Computed values

When BaTb2S4 (Pnma) is calculated with r²SCAN, the bulk modulus is 64 GPa. When Y3Ni25 (P-3m1) is calculated with r²SCAN, the formation energy is -0.14 eV/atom.